First-principles data

deprotonation of aqueous [Mn(H₂O)₆]³⁺ to give [Mn(OH)(H₂O)₅]²⁺ and H⁺
functional: ωB97M-V/SMD//B3LYP-D4 with no outer waters and a literature proton hydration energy
remark: this method missed its lab check; the method's mean absolute error on like measurements is 4.1 log units
pKa at 25 °C: -14.1
standard Gibbs energy of reaction at 25 °C: -80.4 kJ/mol

reaction [Cu(NH₃)₃(H₂O)₂]²⁺ ⇌ [Cu(NH₃)₃(OH)]⁺ + H₂O + H⁺ in aqueous solution
functional: PBE0-D3(BJ)/SMD//B3LYP-D4 with no outer waters and a literature proton hydration energy
remark: the same calculation in ωB97M-V/SMD missed its lab check; the method's mean absolute error on like measurements is 4.1 log units
pKa at 25 °C: 9.0

deprotonation of aqueous [Co(C₃H₄N₂)(H₂O)₅]³⁺ to give [Co(C₃H₄N₂)(OH)(H₂O)₄]²⁺ and H⁺, ligand, in any protonation state: pyrazole
functional: LC-ωPBE-D3(BJ)/SMD//B3LYP-D4 with no outer waters and a literature proton hydration energy
remark: the same calculation in ωB97M-V/SMD missed its lab check; the method's mean absolute error on like measurements is 4.1 log units
pKa at 25 °C: -4.8

reaction [Ag(H₂O)₅]⁺ ⇌ [Ag(OH)(H₂O)] + 3 H₂O + H⁺ in aqueous solution
functional: ωB97M-V/C-PCM//B3LYP-D4 with no outer waters and a literature proton hydration energy
remark: the same calculation in ωB97M-V/SMD missed its lab check; a structure keeps a stray imaginary mode
pKa at 25 °C: 11.6

conversion of [Al(OH)₃(H₂O)₂] to [Al(OH)₄]⁻ in water by H⁺ dissociation coupled with H₂O elimination
functional: DLPNO-CCSD(T)/CBS//B3LYP-D4 plus ωB97M-V/SMD solvation with no outer waters and a literature proton hydration energy
remark: the same calculation in ωB97M-V/SMD missed its lab check; the method's mean absolute error on like measurements is 4.4 log units
pKa at 25 °C: 2.5

reaction [SbF(OH)₅]⁻(aq) ⇌ [SbOF(OH)₄]²⁻(aq) + H⁺(aq)
functional: ωB97M-V/SMD//B3LYP-D4 with no outer waters and a literature proton hydration energy
remark: this method missed its lab check; the method's mean absolute error on like measurements is 4.1 log units
pKa at 25 °C: 19.8
standard Gibbs energy of reaction at 25 °C: 113.1 kJ/mol

the aqueous equilibrium [Ga(C2H6O7P2)(H2O)4]⁺ ⇌ [Ga(C2H6O7P2)(OH)(H2O)3] + H⁺, ligand, in any protonation state: 1-hydroxyethane-1,1-diphosphonate
functional: r2SCAN-D4/SMD//B3LYP-D4 with no outer waters and a literature proton hydration energy
remark: the same calculation in ωB97M-V/SMD missed its lab check; the method's mean absolute error on like measurements is 4.0 log units
pKa at 25 °C: 1.6

reaction [SeO₃(OH)]⁻(aq) ⇌ [SeO₄]²⁻(aq) + H⁺(aq)
functional: ωB97M-V/SMD//B3LYP-D4 with 12 explicit outer waters plus a DLPNO-CCSD(T) correction found without them
remark: the same calculation in ωB97M-V/SMD missed its lab check; the method's mean absolute error on like measurements is 1.9 log units
pKa at 25 °C: 3.5

aqueous-phase deprotonation step [Zr(C₂H₃O₂)(OH)₃(H₂O)₂] → [Zr(C₂H₃O₂)(OH)₄(H₂O)]⁻ + H⁺, ligand, in any protonation state: acetate
functional: PBE0-D3(BJ)/SMD//B3LYP-D4 with no outer waters and a literature proton hydration energy
remark: the same calculation in ωB97M-V/SMD missed its lab check; the method's mean absolute error on like measurements is 4.1 log units
pKa at 25 °C: 9.1

the aqueous equilibrium [Co(NH3)2(H2O)4]²⁺ ⇌ [Co(NH3)2(OH)(H2O)3]⁺ + H⁺
functional: ωB97M-V/SMD//B3LYP-D4 with no outer waters and a literature proton hydration energy
remark: this method missed its lab check; the method's mean absolute error on like measurements is 4.1 log units
pKa at 25 °C: 9.5
standard Gibbs energy of reaction at 25 °C: 54.5 kJ/mol

conversion of aqueous [Zn(NH₃)₃(H₂O)₃]²⁺ to [Zn(NH₃)₃(OH)]⁺ and H⁺ accompanied by loss of 2 H₂O molecules
functional: LC-ωPBE-D3(BJ)/SMD//B3LYP-D4 with no outer waters and a literature proton hydration energy
remark: the same calculation in ωB97M-V/SMD missed its lab check; the method's mean absolute error on like measurements is 4.1 log units
pKa at 25 °C: 4.3

[Zn(C₃H₃O₄)(H₂O)₅]⁺ = [Zn(C₃H₂O₄)(H₂O)₄] + H₂O + H⁺ (aqueous), ligand, in any protonation state: malonate
functional: DLPNO-CCSD(T)/CBS//B3LYP-D4 plus ωB97M-V/SMD solvation with no outer waters and a literature proton hydration energy
remark: the same calculation in ωB97M-V/SMD missed its lab check; the method's mean absolute error on like measurements is 4.4 log units
pKa at 25 °C: 0.2

dissociation step [CaCl(H₂O)₆]⁺ = [CaCl(OH)(H₂O)₅] + H⁺ (aqueous)
functional: LC-ωPBE-D3(BJ)/SMD//B3LYP-D4 with no outer waters and a literature proton hydration energy
remark: the same calculation in ωB97M-V/SMD missed its lab check; the method's mean absolute error on like measurements is 4.1 log units
pKa at 25 °C: 16.8

aqueous equilibrium [Ni(C4H5O6)(H2O)4]⁺ + H2O ⇌ [Ni(C4H4O6)(H2O)5] + H⁺, ligand, in any protonation state: L-tartrate
functional: r2SCAN-D4/SMD//B3LYP-D4 with no outer waters and a literature proton hydration energy
remark: the same calculation in ωB97M-V/SMD missed its lab check; the method's mean absolute error on like measurements is 4.0 log units
pKa at 25 °C: 1.4

reaction [Si(C₄H₄O₆)(OH)₃]⁻(aq) ⇌ [Si(C₄H₃O₆)(OH)₃]²⁻(aq) + H⁺(aq), ligand, in any protonation state: L-tartrate
functional: ωB97M-V/SMD//B3LYP-D4 with no outer waters and a literature proton hydration energy
remark: this method missed its lab check; the method's mean absolute error on like measurements is 4.1 log units
pKa at 25 °C: 2.7
standard Gibbs energy of reaction at 25 °C: 15.2 kJ/mol

reaction [MoO₃(OH)]⁻(aq) ⇌ [MoO₄]²⁻(aq) + H⁺(aq)
functional: ωB97M-V/C-PCM//B3LYP-D4 with no outer waters and a literature proton hydration energy
remark: the same calculation in ωB97M-V/SMD missed its lab check
pKa at 25 °C: 13.1

aqueous-phase deprotonation step [WO₂(C₃H₃O₄)(OH)(H₂O)] → [WO₂(C₃H₂O₄)(OH)(H₂O)]⁻ + H⁺, ligand, in any protonation state: malonate
functional: LC-ωPBE-D3(BJ)/SMD//B3LYP-D4 with no outer waters and a literature proton hydration energy
remark: the same calculation in ωB97M-V/SMD missed its lab check; the method's mean absolute error on like measurements is 4.1 log units
pKa at 25 °C: -1.3

aqueous-phase deprotonation step [Ge(C₆H₄O₂)(OH)₂(H₂O)] → [Ge(C₆H₄O₂)(OH)₃]⁻ + H⁺, ligand, in any protonation state: catecholate
functional: ωB97M-V/SMD//B3LYP-D4 with 12 explicit outer waters plus a DLPNO-CCSD(T) correction found without them
remark: the same calculation in ωB97M-V/SMD missed its lab check; the method's mean absolute error on like measurements is 1.9 log units
pKa at 25 °C: 3.0

ionic dissociation of C₂H₆O₂ in liquid H2O yielding C₂H₅O₂⁻ + H⁺, ligand, in any protonation state: ethylene glycol
functional: r2SCAN-D4/SMD//B3LYP-D4 with no outer waters and a literature proton hydration energy
remark: the same calculation in ωB97M-V/SMD missed its lab check; the method's mean absolute error on like measurements is 3.4 log units
pKa at 25 °C: 23.1

[Co(NH₂OH)(H₂O)₅]²⁺(aq) ⇌ [Co(NH₂OH)(OH)(H₂O)₄]⁺(aq) + H⁺(aq), ligand, in any protonation state: hydroxylamine
functional: r2SCAN-D4/SMD//B3LYP-D4 with no outer waters and a literature proton hydration energy
remark: the same calculation in ωB97M-V/SMD missed its lab check; the method's mean absolute error on like measurements is 4.0 log units
pKa at 25 °C: 5.7

[VO(OH)(H₂O)₄]⁺ = [VO(OH)₂(H₂O)₂] + H₂O + H⁺ (aqueous)
functional: r2SCAN-D4/SMD//B3LYP-D4 with no outer waters and a literature proton hydration energy
remark: the same calculation in ωB97M-V/SMD missed its lab check; the method's mean absolute error on like measurements is 4.0 log units
pKa at 25 °C: 1.6

[Pd(OH)₂(H₂O)₄]²⁺(aq) ⇌ [Pd(OH)₃(H₂O)₃]⁺(aq) + H⁺(aq)
functional: ωB97M-V/SMD//B3LYP-D4 with no outer waters and a literature proton hydration energy
remark: this method missed its lab check; the method's mean absolute error on like measurements is 4.1 log units
pKa at 25 °C: -10.0
standard Gibbs energy of reaction at 25 °C: -56.8 kJ/mol

the aqueous equilibrium [VO3(OH)]²⁻ ⇌ [VO4]³⁻ + H⁺
functional: ωB97M-V/SMD//B3LYP-D4 with 12 explicit outer waters
remark: this method missed its lab check; the method's mean absolute error on like measurements is 1.6 log units
pKa at 25 °C: 14.2
standard Gibbs energy of reaction at 25 °C: 80.9 kJ/mol

conversion of [GeF₃(OH)(H₂O)₂] to [GeF₃(OH)₂]⁻ in water by H⁺ dissociation coupled with H₂O elimination
functional: DLPNO-CCSD(T)/CBS//B3LYP-D4 plus ωB97M-V/SMD solvation with no outer waters and a literature proton hydration energy
remark: the same calculation in ωB97M-V/SMD missed its lab check; the method's mean absolute error on like measurements is 4.4 log units
pKa at 25 °C: -5.2